Calculated properties

- Al4Y4O11 (#1): r2SCAN meta-GGA electron Fröhlich coupling constant 3.44, electron polaron binding energy 274 meV, electron effective mass including polaronic renormalisation 5.5 mₑ, dimensionless Fröhlich hole–phonon coupling constant 2.70, hole-polaron binding energy Eb 211 meV, ⟨ħω_LO⟩ 76 meV
- Bi5AgSe8 (#216): r2SCAN+rVV10 and r2SCAN electron Fröhlich coupling constant 0.699, electron polaron binding energy 13 meV, electron effective mass including polaronic renormalisation 0.31 mₑ, dimensionless Fröhlich hole–phonon coupling constant 1.50, hole-polaron binding energy Eb 29 meV, effective mass of the hole polaron 1.7 mₑ